DFT results

HISS+SOC run on trigonal Ca2PbI6 in P-31m, no. 162, isolated sheet, 2 monolayers finished: computed band gap = 3.58 eV
HISS run on (010) monoclinic GaAl3P2Sb2 surface in Cm, no. 8, film 4.1 angstroms in thickness finished: computed band gap = 2.57 eV
HSE12 run on (110) tetragonal Mn3Co surface in P4/mmm, no. 123, film 3.9 angstroms in thickness finished: computed band gap = 0.00 eV
HISS run on MgCdHgS3, thin (010)-oriented layer, ~8 Å thick ({100} of the parent tetragonal lattice), outermost S replaced by Se finished: computed band gap = 2.45 eV
BEEF-vdW run on (100) tetragonal Ti2MoGa2 surface in P4/mbm, no. 127, film 13.5 angstroms in thickness finished: computed band gap = 0.00 eV
HISS run on (001) orthorhombic BaMgS2 surface in Pmmn, no. 59, film 9.4 angstroms in thickness finished: computed band gap = 3.63 eV
r2SCANh run on tetragonal Cd2OSe in I-42d, no. 122 finished: computed band gap = 0.84 eV
HISS run on CoCuInBi in Pmc21, (010) surface, 11.0 Å film finished: computed band gap = 0.00 eV
GGA-PBEsol run on (001) orthorhombic La3Ni2Si3 surface in Cmcm, no. 63, film 7.6 angstroms in thickness finished: computed band gap = 0.00 eV
HSEsol run on InCu3O2 in Cmce, (110) surface, 9.2 Å film finished: computed band gap = 1.07 eV
GGA-PBEsol run on SnGe2SiTe8 in P-4 finished: computed band gap = 0.17 eV
HSE run on tetragonal Ag3Cu2 in I4/mmm, no. 139 finished: computed band gap = 0.00 eV
vdW-DF run on VPt3S4Se4 in Pm, sheet, 1 layer finished: computed band gap = 0.17 eV
HSE run on Hf2O in P42/mnm finished: computed band gap = 0.00 eV
MS1 run on (001) orthorhombic Pd8GaGe2 surface in Immm, no. 71, film 5.8 angstroms in thickness finished: computed band gap = 0.00 eV
BEEF-vdW run on (010) orthorhombic HgZn2O3 surface in Fdd2, no. 43, film 15.3 angstroms in thickness finished: computed band gap = 0.39 eV
PBEsol+DMFT run on orthorhombic Pd2PtNi5 in Cmmm, no. 65 finished: computed band gap = 0.00 eV
PBEsol+SOC run on CeCuOTe in P4/nmm, (100) surface, 8.1 Å film finished: computed band gap = 0.00 eV
HSE run on (11-20) trigonal CoAuAgSn2 surface in P3m1, no. 156, film 4.3 angstroms in thickness finished: computed band gap = 0.00 eV
LDA run on monoclinic V2Te3 in C2/m, no. 12, isolated sheet, 2 monolayers finished: computed band gap = 0.00 eV
HSE12s run on (100) tetragonal Ru2NiCuAl4 surface in I4mm, no. 107, film 6.0 angstroms in thickness finished: computed band gap = 0.00 eV
GGA-PBEsol run on In4NP3, thin (11-20)-oriented layer, thickness ~10 Å, As replacing the outermost P atoms finished: computed band gap = 0.58 eV
GGA-PBEsol run on (100) monoclinic Ti3MoN2 surface in C2/m, no. 12, film 8.5 angstroms in thickness finished: computed band gap = 0.00 eV
r2SCAN+rVV10 run on (100) monoclinic ScInCrF6 surface in C2, no. 5, film 8.7 angstroms in thickness finished: computed band gap = 2.23 eV